F6 Sn1 Sr1 (R$\bar{3}$m) by HSE06+BSE → E$_b$^exc of the direct-exciton ground state 1.877 eV, E$_{opt}$ (first bright exciton) 6.099 eV, refractive index n at 589 nm with electron-hole interaction 1.556
Mg1 Zn1 Zr1 (P4/nmm), +3.6% (001) biaxial strain by PET-MAD-S 1.6 (machine-learned potential) → lowest optical-branch frequency at the BZ center (negative for an imaginary mode) 62.34 cm⁻¹